Simulation summary

crystal	symmetry	system	method	remark	result
alpha-alumina	#167	antimony on the aluminum site (Sb_Al), neutral charge state, isotropic average	HSE06 (partly with r²SCAN force constants) + T-matrix and Boltzmann transport	the same calculation in r2SCAN missed its lab check; may not be converged in the phonon mesh	lattice thermal conductivity (LTC) with 1 × 10^17 defects/cm^3 at T = 300 K 37.3 W m-1 K-1; κph (T = 300 K, n_def = 1 × 10¹⁸ cm⁻³) 37.0 W m-1 K-1; lattice thermal conductivity at 300 K for a defect concentration of 1 × 10¹⁹ cm⁻³ 34.7 W m-1 K-1; κ_latt(300 K) at a defect concentration of 1×10²⁰ cm⁻³ 25.5 W m-1 K-1; phononic thermal conductivity at 300 K with 1 × 10²¹ defects per cubic centimetre 11.5 W m-1 K-1
fluorinated m-HfO2(-111) with 18.3 F/nm²	-	ligand transfer F* + HI → I* + HF, which hands I to a top Hf atom (originally bonded to 5 F and 3 O), 1.31 nm² surface cell	r²SCAN+rVV10	the starting site has a lower form; the surface is metastable, as it has a lower form	Bader charge on the reacting Hf atom in the transition state 2.78 e; Bader charge on the reacting F atom in the transition state -0.74 e; Bader charge on the reacting H atom in the transition state 0.77 e; Bader charge on the reacting I atom in the transition state -0.53 e
tungsten	#229	randomly located oxygen interstitial defects (O_i), 12.0 defects per 100 lattice sites	GGA-PBEsol	not fully relaxed	shortest O–O distance 2.18 Å; minimum O–W nearest-neighbor distance 1.94 Å; shortest W–W distance 2.44 Å
a free-standing (111) film of 3 cation layers cut from cubic (Fm-3m) ZrO2	-	bare, held to its symmetry	HSE06 on r²SCAN+rVV10 geometries	not checked against measurements	total energy of the corresponding bulk phase relative to the bulk m-phase (P21/c) 169.9 meV per cation
gas-phase reaction Rh(C5Me5)(cod) → Rh(C5Me5) + cod	-	cod: 1,5-cyclooctadiene	a collision-limit estimate on ωB97M-V//PBE0-D3(BJ)	not checked against measurements	log10 of an upper bound on the high-pressure rate constant in s⁻¹ at 200 °C -18.2; log10 of an upper bound on the high-pressure rate constant in s⁻¹ at 300 °C -11.3; log10 of an upper bound on the high-pressure rate constant in s⁻¹ at 400 °C -6.5
amorphous In-Ga-Zn oxide (In:Ga:Zn = 2:1:1)	-	O atom (bonded to 4 In; 2.69 Å from the defect) at an O vacancy holding one H (charge -1; as H on metal; the missing O was bonded to 1 In, 1 Ga and 1 Zn; nearest metals Zn at 1.9 Å, In at 2.2 Å, Ga at 2.4 Å, Ga at 3.0 Å and Ga at 3.4 Å)	r²SCAN	such values missed their lab check; a learned potential made the glass; metals trap two of the electrons, and in HSE06 such forms are almost never as stable as charge +1; includes a lasting rearrangement of the glass	nuclear quadrupole coupling constant C_Q of ¹⁷O 2.12 MHz; EFG asymmetry parameter η 0.49
pristine Cu(111) compared to a-HfO2 with a surface OH density of 6.7 per nm²	-	initial uptake of methoxo(methyl)bis(methylcyclopentadienyl)hafnium after the inhibitor butylphosphonic acid (100 Pa; a layer with a one-molecule gap in each cell wherever it stays), under 10 Pa of precursor	transition-state theory on optB88-vdW//r²SCAN+rVV10 (no better than guessing on published processes)	r2SCAN+rVV10 missed its lab check on sticking probabilities; first steps on ideal surfaces, not a film's selectivity; one patch of a glass that a learned potential made; this approach missed its lab check on selectivity; uptake on Cu(111) may be too low; uptake on HfO2 is rough	log10 of the uptake rate ratio of Cu(111) to HfO2 at 250 °C -19.9; log10 of the uptake rate ratio of Cu(111) to HfO2 at 350 °C -17.0
single Se atom adsorbed on a free-standing 2H-WSe2 monolayer at +2% biaxial strain	-	-	dielectric-dependent range-separated hybrid r²SCAN	-	lowest-energy charge state for a mid-gap Fermi level 0.00 e; single stable charge state 0.00 e
adlayer of chd on Ru/Si-terminated CsCl-type RuSi(110)	-	0.97 nm² cell, chd: 1,3-cyclohexadiene	optB88-vdW//rev-vdW-DF2	not checked against measurements; a forced packing, past saturation	average E_ads at 4.1 adsorbates/nm², negative for exothermic adsorption -0.41 eV
an O vacancy near the interface of SiO2 on the polar faces of 4H-SiC	-	0.9 Å into the amorphous SiO2 from interface 1, the Si face, (0001), of 4H-SiC against SiO2, total charge 0, reaction: Si-Si + H2 → Si-H + H-Si	r²SCAN+rVV10	one path at one site in one model; may include a change elsewhere in the stack; not checked against measurements	activation energy of the forward reaction 1.48 eV; activation energy for the reverse reaction, Ea,r 2.28 eV; EFS − EIS -0.80 eV
CH2CO* dissociation into CH2* and CO* on Ru(10-15)	-	-	harmonic transition-state theory on optB88-vdW//rev-vdW-DF2	the same calculation in rev-vdW-DF2 missed its lab check on barriers; the saddle is mainly another motion than the bond's breaking	log10 k_fwd (s⁻¹) at 200 °C 6.8; log10 k_fwd (s⁻¹) at 300 °C 8.1; log10 k_fwd (s⁻¹) at 400 °C 9.0; log10(k_rev/s⁻¹) at 300 °C, per site at unit coverages 2.8; log10 of the reactive sticking probability at 300 °C 0.0
C2H6 at the mono-H-terminated Si(111) surface, one H per topmost Si	-	adsorbed as the whole molecule, 0.87 per square nanometre	r²SCAN+rVV10	not checked against measurements	adsorbate binding energy Eb (more negative = stronger binding) -0.14 eV
dangling bond on an As atom back-bonded to one As, one Ga and one In, near the interface between Al2O3 and In0.5Ga0.5As(001) terminated by As	-	1.4 Å into the In0.5Ga0.5As from interface 2, the lower As-terminated (001) face of In0.5Ga0.5As against Al2O3, total charge 0, reaction: among the atoms of As• + HCl, a step that breaks As-H and forms As-H	RPBE	one path at one site in one model; not checked against measurements	formation energy of the initial state from the neutral dangling bond and gas-phase HCl 0.15 eV; ΔEFS vs. DB⁰ + HCl(g) 0.01 eV; reaction energy from isolated reactants to isolated products 2.49 eV
substitutional Mo at one Se site next to a vacant Se site in the same Se plane of freestanding single-layer 2H-MoSe2	-	-	HSE	the spin is unsure; may be a broken-symmetry spin state; such sites, shapes and spins missed their lab check	total spin magnetization for charge state 0 0.0 Bohr magnetons
amorphous InGaZnO4 of low density (4.75 g/cm³)	-	In atom (neighbours O at 2.05, 2.10 and 2.18 Å; H at 1.70 Å; nearest metal Zn at 2.99 Å; 1.7 Å from the defect) at an O vacancy holding two H (charge 0; as two H on metals; the missing O was bonded to 2 In and 1 Ga; nearest metals Ga at 1.9 Å, In at 2.3 Å, In at 2.3 Å, In at 3.5 Å and Zn at 4.0 Å)	HSE06 ΔSCF on r²SCAN geometries	not checked against measurements; a learned potential made the glass	In 3d core-level binding energy shift relative to the In average in the defect-free film -0.02 eV
reaction Rh(EtCp)* → Rh(cyclo[C(CHCH3)CHCHCHCH])* + H* on Rh(111) precovered with 4.0 N per nm²	-	surface cell area 1.01 nm²	rev-vdW-DF2	this method puts whole depositions too far uphill	reaction energy E_rxn, non-interacting separate adsorbates 0.38 eV
loss of one H atom from adsorbed CH3N(CH2)CH2CN(CH)CH3 to the Al/Co-terminated CoAl(110) surface, leaving CH3N(CH)CH2CN(CH)CH3* and H*	-	-	r²SCAN+rVV10//rev-vdW-DF2	not checked against measurements; the slab's lower magnetic state isn't used	reaction energy E_rxn, non-interacting separate adsorbates -0.12 eV
layered hexagonal (held flat) Ga0.75Sc0.25N with Lu on 8.33% of the cation sites	-	stress-free, one quasi-random Ga32Sc12Lu4N48 cell	GGA-PBEsol	not checked against measurements	relative energy (wurtzite phase = 0) 194.3 meV per formula unit
gas-phase dissociative electron attachment e⁻ + nPrCOOH → CH3CH2CH2CO2⁻ + H	-	parent molecule: butyric acid	CCSD(T)//ωB97X-D3(BJ)	not checked against measurements	minimum energy thermochemically required for the reaction at 0 K 1.35 eV
the gas-phase dissociative ionization e⁻ + Fe(C2H4)(CO)3 → Fe(C2H4)(CO)2⁺ + CO + 2 e⁻	-	-	B2GP-PLYP-D3(BJ)//ωB97X-D3(BJ)	not checked against measurements; a ground state's spin is unsure; spin-contaminated	minimum energy thermochemically required for the reaction at 0 K 7.84 eV
gas-phase dissociative ionization e⁻ + Sn(OtBu) → Sn⁺ + OtBu + 2 e⁻	-	-	CCSD(T)//ωB97X-D3(BJ)	not checked against measurements	minimum energy thermochemically required for the reaction at 0 K 10.44 eV
reaction Ir(cod)(Cp)* → Ir(cyclo[CCHCHCHCH])(cod)* + H* on Ir(111)	-	cod: 1,5-cyclooctadiene	rev-vdW-DF2	this method puts whole depositions too far uphill	reaction energy E_rxn, non-interacting separate adsorbates -2.82 eV
gas-phase dissociative ionization e⁻ + ZrCpMe3 → ZrMe3 + Cp⁺ + 2 e⁻	-	-	B2GP-PLYP-D3(BJ)//ωB97X-D3(BJ)	not checked against measurements	minimum energy thermochemically required for the reaction at 0 K 12.83 eV
a-SiO2 (4.1 OH/nm²)	-	reaction O-H* + Hf(MeCp)2Me(OMe) → O-Hf(MeCp)2Me* + MeOH (Hf(MeCp)2Me(OMe) = methoxo(methyl)bis(methylcyclopentadienyl)hafnium) at a full inhibitor layer of butylphosphonic acid (bound by BuPO3H2 + OH* → PC4H10O3* + H2O; 3.4 per nm²), less one molecule per cell,, 1.45 nm² supercell	optB88-vdW//r²SCAN+rVV10	not checked against measurements; a spectator ligand has slipped on or left its metal; from a constrained structure, not a true saddle; one patch of a glass that a learned potential made; the slab has a lower form	energy of the transition state with respect to the separated reactants 0.13 eV; ETS − EIS, with the adsorbed state as initial state (IS) 1.42 eV; TS energy on the inhibited surface relative to that on the uninhibited surface, each at its best site 1.30 eV
an N vacancy near the interface of SiO2 on the polar faces of GaN	-	3.9 Å into the GaN from interface 1, the Ga face, (0001), of GaN against SiO2, at a site bonded to 4 Ga	HISS	one site in one model; a metastable level in HSE06; not converged with the cell's size; the same calculation in HSE06 missed its lab check	+3/+2 trap level above the GaN valence band edge 0.94 eV
gas-phase dissociative electron attachment e⁻ + ZnMe(hmds) → Zn(hmds)⁻ + CH3	-	hmds: bis(trimethylsilyl)amido	ωB97M-V//ωB97X-D3(BJ)	not checked against measurements	minimum energy thermochemically required for the reaction at 0 K 1.50 eV
L12 Cu3Pd	#221	-	RPBE + Boltzmann transport	the same calculation in r2SCAN missed its lab check	phonon contribution to the electrical resistivity at 295 K 3.27 μΩ·cm; phonon contribution to the electrical resistivity at 373 K 4.12 μΩ·cm; phonon contribution to the electrical resistivity at 673 K 7.07 μΩ·cm
silyl-transfer reaction B(CH3)3 + SiH4 → CH3B(CH3)SiH3 + CH4 in the gas phase	-	-	r²SCAN-D4//ωB97X-D3(BJ)	not checked against measurements	activation enthalpy at 298 K relative to the separated reactants on the singlet surface 108.4 kJ/mol
interstitially incorporated Bi in amorphous SiO2	-	q = 0 e, averaged over the simulation cells	r²SCAN	not checked against measurements; a learned potential made the glass; charge or spin leaves the guest in some cells	Em (10 Å, from lowest-energy site) 2.18 eV
In-Ga-Zn oxide (amorphous, 4:2:3 metal atomic ratio)	-	In atom (bonded to 6 O; 3.24 Å from the defect) at interstitial H (charge +1; as a hydroxyl; nearest metals In at 2.7 Å, Ga at 2.7 Å, In at 2.8 Å, In at 2.8 Å and Ga at 3.2 Å)	r²SCAN	not checked against measurements; a learned potential made the glass; without the cell's charged background, about 0.2 eV higher per unit of positive charge; with the core hole its sign may differ	initial-state In 1s core-level binding energy shift relative to the In average in the defect-free film 0.26 eV; change in the atom's initial-state In 1s binding energy on introducing the defect 0.01 eV
polar o-Hf0.5Zr0.5O2 co-doped on the cation sublattice with In (12.5%) and Nb (12.5%)	-	σ = 0, Hf12Zr12In4Nb4O64 SQS (one configuration), lowest path found for P reversal of 32 f.u., no constraint on the path	HSE06 on r²SCAN+rVV10 geometries	-	theoretical energy band gap (at the transition state) 4.8 eV
amorphous Si3N4 with 4.3 NH2 and 4.3 NH per nm²	-	reaction [C4H10N]H* + Ru(EtCp)2 → [C4H10N]Ru(EtCp)* + EtCpH (Ru(EtCp)2 = bis(ethylcyclopentadienyl)ruthenium) at a full inhibitor layer of butylamine (bound by BuNH2 → C4H11N*; 1.7 per nm²), 1.16 nm² cell	optB88-vdW//r²SCAN+rVV10	not checked against measurements; its edge-sharing tetrahedra may be unusually reactive; one patch of a glass that a learned potential made; other bonds change too; the slab has a lower form	ΔEr for non-interacting reactants going to non-interacting products 0.71 eV